First-principles data

Al4TeSe2S (No. 8)
functional: GGA-PBE
mean distance from the Al site to its first shell of neighbours: 3.301 Å

Al3NPAs (No. 8)
functional: GGA-PBEsol
remark: doubtful: the result may have an error that comes from the set-up or the analysis
mean distance from the Al site to its first shell of neighbours: 2.178 Å